C2H6Hg (space group P21/c, #14) / r²SCAN+rVV10 (remark: doubtful) / hole conductivity effective mass (directional harmonic mean): 2.178 mₑ
ScOBr (space group C2/m, #12) / SCAN+rVV10 (remark: doubtful) / hole conductivity effective mass (directional harmonic mean): 1.313 mₑ
Sc2Ga4AlInO12 (space group C2, #5) / optB86b-vdW (remark: doubtful) / hole conductivity effective mass (directional harmonic mean): 2.408 mₑ
C22H24Se4 (space group P-1, #2) / rVV10 (remark: doubtful: the cell isn't fully relaxed) / hole conductivity effective mass (directional harmonic mean): 1.966 mₑ
Ca4Zr3O10 (space group I4/mmm) / PBEsol / hole conductivity effective mass (directional harmonic mean): 1.382 mₑ
C5OsSe5 (space group C2/c), on the lattice of C5FeSe5 / r²SCAN+rVV10 / hole conductivity effective mass (directional harmonic mean): 1.052 mₑ
NaAlS2 (space group P-3m1) / PBEsol (remark: doubtful) / hole conductivity effective mass (directional harmonic mean): 0.760 mₑ
anti-La2O3-type Mg3N2, under biaxial strain of +3% in the (11-20) plane, other dimensions fixed / r²SCAN / hole conductivity effective mass (directional harmonic mean): 0.436 mₑ / strain energy: 16.05 meV per atom / average in-plane stress (tensile positive): 7.040 GPa